When Au3AgIn3Sn2 in C2221 is calculated with SevenNet-0 (machine-learned potential), the bulk modulus is 54 GPa.

When MgCuGaTe3 in Cm (on the lattice of MgCuInTe3) is calculated with HSE, the bulk modulus is 32 GPa.

We ran MACE-MPA-0 (machine-learned potential) on Ta2Co3NiSi6 in R3m and found that its bulk modulus is 181 GPa.

We ran r²SCAN on BaSrPCl in R3m and found that its bulk modulus is 32 GPa.

When Cd₂HgS₂Te in Cm, #8 is calculated with GGA-PBEsol, the bulk modulus is 53 GPa.

We ran PET-OMAD-S (machine-learned potential) on CdGePAs in P1 and found that its bulk modulus is 65 GPa.

We ran GGA-PBEsol on Cr₃AlN₂ in P6₃/mmc, #194 (keeping the Ti₃AlN₂ lattice) and found that its bulk modulus is 56 GPa.

When Ru₅Ni₂Si₂Ge₂ in P3m1, #156 is calculated with PET-OMat-S (machine-learned potential), the bulk modulus is 202 GPa.

When Sc4InSeS2 in P2/m is calculated with r²SCAN, the bulk modulus is 84 GPa.

When LiSr₂AgO₄ in P4/mmm, #123 is calculated with GGA-PBEsol, the bulk modulus is 95 GPa.

We ran PET-MAD-S 1.6 (machine-learned potential) on Ba2WGaO6 in Fm-3m and found that its bulk modulus is 158 GPa.

When Ca₂CrAs₃ in P1̄, #2 is calculated with r²SCAN, the bulk modulus is 45 GPa.

When Ca₂YSe₃ in P3̄m1, #164 is calculated with r²SCAN, the bulk modulus is 61 GPa.

When TaW₅Re in Fmm2, #42 is calculated with GGA-PBEsol, the bulk modulus is 313 GPa.

When CuPdTi2 in Pm is calculated with MACE-MPA-0 (machine-learned potential), the bulk modulus is 135 GPa.

We ran PET-OMat-S (machine-learned potential) on ZrFe₂Sb in P6₃/mmc, #194 (remark: not the ground state) and found that its bulk modulus is 125 GPa.

When BaPdAs in P6̄m2, #187 is calculated with PET-MAD-S 1.6 (machine-learned potential), the bulk modulus is 63 GPa.

When VNi2Ge in P21/m is calculated with SevenNet-l3i5 (machine-learned potential), the bulk modulus is 161 GPa.

We ran HSE on Fe₂CrCSn in P4/mmm, #123 (remark: doubtful) and found that its bulk modulus is 75 GPa.

When Sc2Ni2Zn in Immm is calculated with PET-OMat-S (machine-learned potential), the bulk modulus is 104 GPa.

We ran PET-OMat-S (machine-learned potential) on Ag₅Cu₄ in I4/mmm, #139 and found that its bulk modulus is 102 GPa.

We ran PET-OMat-S (machine-learned potential) on TaNbNiAl in F4̄3m, #216 and found that its bulk modulus is 146 GPa.

When TlNiInF₆ in P312, #149 is calculated with GGA-PBEsol, the bulk modulus is 37 GPa.

When Sr2AgPd3Al4 in P-4m2 is calculated with PET-OMAD-S (machine-learned potential), the bulk modulus is 78 GPa.

When ZrNbCAs in P3m1, #156 is calculated with PET-MAD-S 1.6 (machine-learned potential), the bulk modulus is 166 GPa.

When BaZrN2 in R-3m is calculated with LDA, the bulk modulus is 159 GPa.

When PtCo₃Ni in R3m, #160 is calculated with PET-OMat-S (machine-learned potential), the bulk modulus is 206 GPa.

We ran LDA on Sc2BiS in R-3m and found that its bulk modulus is 92 GPa.

We ran PET-MAD-S 1.6 (machine-learned potential) on Hg3Cd5S7Se in P3m1 and found that its bulk modulus is 57 GPa.

When HfTiAsP in P6₃mc, #186 is calculated with GGA-PBEsol, the bulk modulus is 142 GPa.

We ran rVV10 on C₁₂F₈AuN₅O₃ in C2, #5 and found that its bulk modulus is 7 GPa.

When MnLi2SiTe4 in I-42m is calculated with PET-OMat-S (machine-learned potential), the bulk modulus is 28 GPa.